First-principles data

In4Ga2Se3S3, sheet; GGA-PBEsol; mixing enthalpy ΔH_mix with respect to In2SeS and Ga2SeS in the same 2D structure: 12.35 meV/atom
BaTiO3 in Pm; GGA-PBEsol; cell length a: 3.963 Å; length of lattice vector b: 3.963 Å; unit cell dimension c: 4.061 Å
Si5C3Ge2 in I-4m2; LAK; density of states within about 0.4 eV of the Fermi energy: 0.084 states/eV per atom
ordered Ta0.5Nb0.5Br2.5Cl1.5 in P1; r2SCAN+SOC; average electron effective mass: 2.07 mₑ
FeB-type titanium monosilicide in Pnma, V_Ti^0, supercell of 32 atoms; GGA-PBEsol; density of states within about 0.4 eV of the Fermi energy: 0.491 states/eV per atom
ordered Sc0.8Al0.2N in C2/m, V_Sc^0 (site 1 of 2), supercell of 30 atoms; GGA-PBEsol; calculated largest spacing between adjacent energy levels near the Fermi level: 0.594 eV; calculated HOMO-LUMO gap: 0.000 eV
SiO2, (010) film, about 9 Å thick; HSE06 hybrid DFT; calculated direct band gap: 3.230 eV
TiMoAl6 in C2/m, (010) surface, 5.7 Å film; GGA-PBE; average distance from each atom to its closest neighbor: 2.664 Å; separation of the film's two opposite outermost atomic planes: 3.922 Å; separation of the closest pair of atoms: 2.583 Å